Within r2SCAN+rVV10, GdNb6Cl18 (space group R-3) is found to have a calculated electronic band gap of 0.24 eV.
Within HSE06, Ce3Au3Bi4 (space group I-43d) is found to have a calculated electronic band gap of 0.83 eV.
Within HSE06, TlPbVBr6 (space group P312) is found to have a calculated electronic band gap of 2.07 eV.
ordered TlI0.25Br0.75 (space group Cmmm) was studied in HSE06, where its calculated electronic band gap equals 2.49 eV.
Within HSE06, Ca2ScUO6 (space group P21/c) is found to have a calculated electronic band gap of 3.89 eV.
Li2PbMnBr6 (space group R3) was studied in HSE06, where its calculated electronic band gap equals 4.24 eV.
Within HSE06, GaCr3HfSe8 (space group R3m) is found to have a calculated electronic band gap of 1.05 eV.
Within HSE06, Y2PuN3 (space group C2/m) is found to have a calculated electronic band gap of 0.00 eV.
Within HSE06, SbOSe (space group C2) is found to have a calculated electronic band gap of 1.48 eV.
AcCdBiO (space group P4/nmm) was studied in r2SCAN+rVV10, where its calculated electronic band gap equals 0.87 eV.
Within r2SCAN, Mn4Pd5In (space group Pmmm) is found to have a calculated electronic band gap of 0.00 eV.
Within HSE06, C4H2ClF6N3O (space group P-1) is found to have a calculated electronic band gap of 4.46 eV.
ZrF4 (space group P21/c) was studied in GW (G0W0 from r2SCAN), where its calculated electronic band gap equals 9.62 eV.
Within HSE06, CdWF6 (space group C2/m) is found to have a calculated electronic band gap of 2.08 eV.
Within HSE06, MnAg2Au9 (space group P4/mmm) is found to have a calculated electronic band gap of 0.00 eV.
Cs2SnTe4 (space group Pnma) was studied in HSE06, where its calculated electronic band gap equals 1.20 eV.